- tetragonal rutile SnO2, tin-site copper, lowest-energy configuration for each charge state: r2SCAN meta-GGA (remark: not checked against measurements) V_rel (q = -1, E_F = VBM) -4.3 Å^3, relaxation volume in charge state -1 with the Fermi level at the conduction band minimum -12.9 Å^3